crystal	case	functional	remark	BH [GPa]	VRH shear modulus [GPa]
P42/nmc ZrO2 containing 6.25 cation% Si and non-compensating O vacancies on 1.56% of the O sublattice	stress-free, Zr30Si2O63 SQS supercell, one configuration	r²SCAN+rVV10	not checked against measurements	184	48
P42/nmc ZrO2 with 12.5 cation% Si layered plane by plane into adjacent cation planes normal to the polar phase's c-axis	σ = 0, Zr28Si4O64 supercell	r²SCAN+rVV10	not checked against measurements; the tetragonal cell is distorted, and is tetragonal only on average	185	62
polar orthorhombic (Pca21) ZrO2 with Ca on 6.25% of the cation sites and W on 6.25% of the cation sites	stress-free, Zr28Ca2W2O64 SQS supercell, one configuration	r²SCAN+rVV10	not checked against measurements	192	100
Ce-doped m-Hf0.25Zr0.75O2 (P21/c), 6.25 cat% Ce	stress-free, Zr23Hf7Ce2O64 SQS supercell, one configuration	r²SCAN+rVV10	not checked against measurements	163	89
Pca2₁ HfO2 with Ce on 6.25% of cation sites, the dopants filling neighbouring cation planes one after another along b	σ = 0, Hf30Ce2O64 supercell	GGA-PBEsol	not checked against measurements	216	108
polar orthorhombic (Pca21) Hf0.5Zr0.5O2 with Er on 12.5% of the cation sites and compensating vacancies on 3.12% of the O sites	stress-free, one quasi-random Hf14Zr14Er4O62 cell	DFT-LDA	not checked against measurements	224	91
polar orthorhombic (Pca21) ZrO2 with Lu on 12.5% of the cation sites and Nb on 12.5% of the cation sites	stress-free, Zr24Lu4Nb4O64 SQS supercell, one configuration	DFT-LDA	not checked against measurements	213	106
polar orthorhombic (Pca21) ZrO2 with La on 3.12% of the cation sites and Nb on 3.12% of the cation sites	stress-free, one quasi-random Zr30LaNbO64 cell	r²SCAN+rVV10	not checked against measurements	202	104
aluminum–scandium co-doped tetragonal ZrO2 (P42/nmc), on 3.12% and 3.12% of cation sites respectively, with 1.56% of O sites vacant as compensation	stress-free, Zr30AlScO63 SQS supercell, one configuration	r²SCAN+rVV10	not checked against measurements	188	59
polar Pca2₁ HfO2 containing Ba on 3.12% of cation sites together with compensating O-site vacancies on 1.56% of O sites	stress-free, Hf31BaO63 SQS supercell, one configuration	r²SCAN	not checked against measurements	204	109
tetragonal (P42/nmc) HfO2 with La on 6.25% of the cation sites, Y on 6.25% of the cation sites and compensating vacancies on 3.12% of the O sites	stress-free, one quasi-random Hf28La2Y2O62 cell	r²SCAN+rVV10	not checked against measurements; the tetragonal cell is distorted, and is tetragonal only on average	200	75
Eu-doped, O-deficient tetragonal HfO2 (P42/nmc) with Eu on 12.5% of cation sites and compensating vacancies on 3.12% of O sites	stress-free, Hf28Eu4O62 SQS supercell, one configuration	r²SCAN+rVV10	not checked against measurements; the tetragonal cell is distorted, and is tetragonal only on average	214	75